Calculated properties

## orthorhombic NbTaP2 in Imm2, ordered, space group Imm2, 50% unlike pairs
PBE results
lattice parameter a: 3.348 Å
cell parameter along the b axis: 3.335 Å
unit-cell edge length c: 34.25 Å
ρ_calc: 8.751 g cm⁻³
mean distance to the closest neighbouring atom: 2.537 Å

## L11 CuNi in R-3m, +2% biaxial strain in (0001), no Poisson relaxation
LDA results
remark: doubtful
electronic density of states near the Fermi level (within about 0.2 eV): 0.887 states/eV per atom

## monoclinic CdSnSi2O6 in C2/c
r2SCAN results
remark: doubtful
hole effective mass (harmonic mean over directions): 1.452 m0

## orthorhombic AlGa2As3 in Imm2, +3% (001) biaxial strain
PET-OMat-S (machine-learned potential) results
volume: 24.5 Å3/atom